rev-vdW-DF2//r2SCAN+rVV10 predicts that HBr adsorbed on amorphous SiO2 with 2.1 OSiMe3 and 2.1 OH per nm² (coverage 0.69 per nm², intact) (remark: not checked against measurements; one small patch, and a learned potential made the glass; the surface is metastable, as it has a lower form) has an adsorption energy, defined as E(adsorbate/surface) − E(surface) − E(free adsorbate) of -0.37 eV.
r2SCAN+rVV10 predicts that TaCl5 adsorbed on bare Rh(111) (coverage 1.01 per nm², intact) (remark: this method missed its lab check) has an adsorption energy, defined as E(adsorbate/surface) − E(surface) − E(free adsorbate) of -3.58 eV.
HSE06-D3//r2SCAN+rVV10 predicts that SiHMe3 adsorbed on bare α-Al2O3(0001) (coverage 0.73 per nm², intact) (remark: not checked against measurements; at best metastable, as a reacted form is lower in r2SCAN+rVV10) has an adsorption energy, defined as E(adsorbate/surface) − E(surface) − E(free adsorbate) of -1.14 eV.
optB88-vdW//rev-vdW-DF2 predicts that CO adsorbed on the Mo(110) surface precovered with 10.7 × 10^14 O atoms/cm² (1.12 nm² cell) (remark: the same calculation in rev-vdW-DF2 missed its lab check on clean surfaces; the layer has a lower arrangement that the search missed) has an energy of adsorption (negative = exothermic) of -1.60 eV and an adsorption energy penalty vs. the clean surface (positive = weaker binding) of 0.31 eV.
RPBE-D3//r2SCAN+rVV10 gives SiH3(NiPr2) adsorbed on the hydroxylated (-111) surface of monoclinic HfO2 carrying 2.3 terminal OH, 2.3 bridging OH and 2.3 H2O per nm² (coverage 0.76 per nm², intact) (remark: not checked against measurements) an adsorption energy, defined as E(adsorbate/surface) − E(surface) − E(free adsorbate) of -0.70 eV.
RPBE-D3//r2SCAN+rVV10 predicts that CH4 adsorbed on bare bixbyite-structured Y2O3(111) (coverage 0.52 per nm², intact) has an adsorption energy, defined as E(adsorbate/surface) − E(surface) − E(free adsorbate) of -0.34 eV.
RPBE-D3//r2SCAN+rVV10 gives BuPO3H2 adsorbed on Si(100)-(2×1), with one OH and one H on each dimer, and every OH on the same side of the row (coverage 0.42 per nm², intact) (remark: not checked against measurements) an adsorption energy, defined as E(adsorbate/surface) − E(surface) − E(free adsorbate) of -0.99 eV.
HSE06-D3//r2SCAN+rVV10 predicts that SiH3(NEt2) adsorbed on hydroxylated anatase TiO2(001), with 4.7 terminal OH per nm² (coverage 0.78 per nm², intact) (remark: not checked against measurements; the real surface's reconstruction is left out; at best metastable, as a reacted form is lower in r2SCAN+rVV10) has an adsorption energy, defined as E(adsorbate/surface) − E(surface) − E(free adsorbate) of -0.95 eV.
r2SCAN+rVV10 predicts that SiH2I2 on an otherwise clean Ir(111) surface (coverage 0.98 per nm², intact) (remark: this method missed its lab check; at best metastable, as a reacted form is lower in r2SCAN+rVV10) has an adsorption energy, defined as E(adsorbate/surface) − E(surface) − E(free adsorbate) of -1.33 eV.
optB88-vdW//rev-vdW-DF2 gives CH3I adsorbed on Mo/N-terminated β-Mo2N(001) (remark: the same calculation in rev-vdW-DF2 missed its lab check) an energy of adsorption (negative = exothermic) of -1.15 eV and a formation energy relative to CH4(g), HI(g) and H2(g) of -0.52 eV.
RPA+rSE@PBEsol//r2SCAN+rVV10 gives HfCl4 adsorbed on the β-Si3N4(0001) surface bearing 6.0 F and 6.0 NH groups per nm² (coverage 0.67 per nm², intact) (remark: not checked against measurements) an adsorption energy, defined as E(adsorbate/surface) − E(surface) − E(free adsorbate) of -0.65 eV.